Computed values

1. trigonal MgZn₅Te₆ (P3m1): r2SCAN formation energy -0.63 eV per atom
2. tetragonal Sr₃V₂Se₇ (I4/mmm): PET-OMat-S (machine-learned potential) formation energy -1.16 eV per atom
3. CoCu3Al6 (P3m1): PBEsol formation energy -0.32 eV per atom
4. tetragonal Na₂TlPO₄ (I-42m): RPA@r²SCAN formation energy -2.13 eV per atom
5. monoclinic ScBiO₃ (C2/m): MACE-MPA-0 (machine-learned potential) formation energy -2.52 eV per atom
6. cubic Cs₂ReCl₆ (Fm-3m): r2SCAN formation energy -1.63 eV per atom
7. rhombohedral BiCrO₃ (R3c): PBEsol (remark: not the ground state) formation energy -1.64 eV per atom
8. AlGaSe3 (Pmm2): PBEsol formation energy -0.67 eV per atom
9. tetragonal Ta₄VTi₅ (P4/mmm): BEEF-vdW (remark: doubtful: it includes the strain energy of another functional's geometry) formation energy 0.12 eV per atom
10. triclinic Rh₄Au₂Ni₅ (P-1): HSE06 (remark: doubtful: the cell isn't fully relaxed) formation energy -0.07 eV per atom
11. tetragonal Hf₃VNi₄ (P4/mmm): MACE-MPA-0 (machine-learned potential) formation energy -0.31 eV per atom
12. Co2Pt2Cu3 (I4mm): PET-OMat-S (machine-learned potential) formation energy 0.00 eV per atom
13. rhombohedral MgBiSeS (R3m): HSE06 (remark: doubtful: it includes the strain energy of another functional's geometry) formation energy -0.62 eV per atom
14. tetragonal PtPdAgGa (P4mm): PET-OMAD-S (machine-learned potential) formation energy -0.43 eV per atom
15. C18H15ClF3NO (P1): SevenNet-l3i5+D3(BJ) (machine-learned potential) formation energy -0.30 eV per atom
16. ScAlO3 (P21/m): LDA formation energy -3.62 eV per atom